DFT results

Compound  Symmetry  System  Theory  Remark  Result
Ga6NP2As3  No. 5  neutral Ga-on-As antisite defect (site 1 of 3), 36-atom supercell, referenced to the pure elements  GAM  doubtful: it includes the strain energy of another functional's geometry  formation energy 2.25 eV
antifluorite magnesium methanide  -  substitutional Se on the Mg site, 2.5% Se doping  DD-r²SCANH  -  calculated widest gap near the Fermi level 1.493 eV; calculated gap between filled and empty levels 1.493 eV
Zn4Al3  P63/m  neutral Al-on-Zn antisite (next to 3 Al and 9 Zn), 28-atom cell, Al-rich  LDA  doubtful: it includes the strain energy of another functional's geometry  formation energy 0.14 eV
(010)-oriented CrIr5 surface  No. 65  5.7-Å-thick slab  PBEsol  -  mean distance to the nearest neighbour 2.591 Å; distance between the film's outermost nuclei 3.534 Å; shortest distance between two atoms 2.590 Å
GeSi2N4  No. 11  substitutional In on the Si site (site 1 of 2), site fraction 1/8  PBEsol  doubtful: the moment doesn't fit the electron count, so bands are partly filled on this k-mesh  net spin moment of the cell 0.695 μB; largest spin moment on one atom 0.137 μB
KAgSe  P4/nmm  -  TM  doubtful: it includes the strain energy of another functional's geometry  formation energy -0.66 eV/atom
(010)-oriented PdNiGe2 surface  No. 11  7.0-Å-thick slab  HSE06  -  work function 4.51 eV
CaLi4AsP  No. 10  -  PET-OMat-S (machine-learned potential)  -  shear modulus (Hill average) 35.29 GPa; Young's modulus (Hill average) 82.62 GPa; highest zone-centre vibration of the computed cell 476.4 cm⁻¹; energy of mixing from CaLi4P2 and CaLi4As2 in the R-3m structure 2.684 meV/atom; Poisson's ratio (Hill average) 0.171; longitudinal speed of sound in a polycrystal 6.113 km/s
Ti4GaSn  No. 187  -  rev-vdW-DF2  -  density of states within about 0.2 eV of the Fermi level 1.042 states/eV per atom
In3Ga3Al2As8  No. 160  neutral Al-on-In antisite defect (site 1 of 3), supercell of 64 atoms  HSE06  -  calculated widest gap near the Fermi level 0.775 eV; calculated gap between filled and empty levels 0.775 eV
Cu6Zn5Ge  No. 10  -  r²SCAN  -  density of states within about 0.4 eV of the Fermi level 0.239 states/eV per atom
(100)-oriented MgZn3O4 surface  No. 139  8.5-Å-thick slab  HSE06  -  surface energy 0.76 J/m2